Calculated properties

compound & space group & case & method & remark & result \\
\hline
monoclinic ZrPtS$_{4}$ & P2/m & -1.5% uniaxial strain along [010] & DFT-LDA & - & effective mass of electrons 0.42 m_0 \\
InGaAl2O6 & Cm & - & GLLB-SC & - & effective mass of electrons 0.36 m_0 \\
monoclinic AlLuO$_{3}$ & P2$_{1}$/m & - & MACE-MPA-0+D3(BJ) (machine-learned potential) & - & enthalpy of formation -3.42 eV per atom \\
orthorhombic SnSi$_{3}$C$_{2}$Ge$_{2}$ & Pmm2 & +2.4% biaxial strain in the (100) plane, other dimensions held & PET-MAD-S 1.6 (machine-learned potential) & doubtful: it relaxed to a cell whose proportions differ from the given one's by over 8% & E$_{strain}$ 14.33 meV atom⁻¹; avg. in-plane stress (+ = tension) 5.600 GPa \\
ScAlN2 & P-6m2 & +1.5% shear strain between [1-100] and [0001] & DFT-LDA & - & E$_{strain}$ 1.260 meV atom⁻¹; shearing stress (τ) 2.367 GPa \\
PbZnS2 & Cm & +1.5% biaxial strain in the (010) plane & GGA-PBEsol & - & volume per atom 24.7 Å^3/atom \\
trigonal TaNb$_{2}$C$_{3}$ & P$\bar{3}$m1 & - & PET-OMAD-S (machine-learned potential) & without LO-TO splitting & highest Γ-point phonon frequency 666 cm⁻¹ \\
monoclinic NiPt$_{3}$Si$_{4}$ & Pm & -2.4% biaxial strain in the (001) plane & GGA-PBE & - & electronic DOS in a window of about ±0.2 eV centered on the Fermi energy 0.323 states/eV per atom; E$_{strain}$ 14.42 meV atom⁻¹; avg. in-plane stress (+ = tension) -6.647 GPa \\